Al2NP in R3m, Pm order with 50% unlike pairs; DFT (PBE) (remark: doubtful: it includes the strain energy of another functional's geometry); total energy with respect to the R3m-ordered phase: 0.003 meV atom⁻¹
ordered AlP0.5As0.5 in P-4m2; PET-OMAD-S (machine-learned potential); total energy with respect to the R3m-ordered phase: -1.762 meV atom⁻¹
Mg4Zn3O7 in R-3m, ordered R-3m structure with 43% unlike-atom pairs; rSCAN (remark: doubtful: it includes the strain energy of another functional's geometry); total energy with respect to the R3m-ordered phase: -0.880 meV atom⁻¹
Sr2SeSO2 in Cm; vdW-DF-C09 (remark: doubtful: it includes the strain energy of another functional's geometry); total energy with respect to the R3m-ordered phase: -13.01 meV atom⁻¹
HfNbCN in P2_1/m; RPBE (remark: doubtful: it includes the strain energy of another functional's geometry); total energy with respect to the R3m-ordered phase: -7.959 meV atom⁻¹